Computed values

Bi₄S₄BrCl₃ in Pm, no. 6 was studied in HSE06 (remark: doubtful: it includes the strain energy of another functional's geometry), where its ΔE_mix vs. Pnma BiSBr and Pnma BiSCl equals 1.583 meV atom⁻¹.
Within HSE06, Bi₄S₄Br₃Cl in Pm, no. 6 (remark: doubtful: it includes the strain energy of another functional's geometry) is found to have a ΔE_mix vs. Pnma BiSBr and Pnma BiSCl of 1.304 meV atom⁻¹.
Within LAK, Bi₂S₂BrCl in Pmn2₁, no. 31 (remark: doubtful: it includes the strain energy of another functional's geometry) is found to have a ΔE_mix vs. Pnma BiSBr and Pnma BiSCl of 2.584 meV atom⁻¹.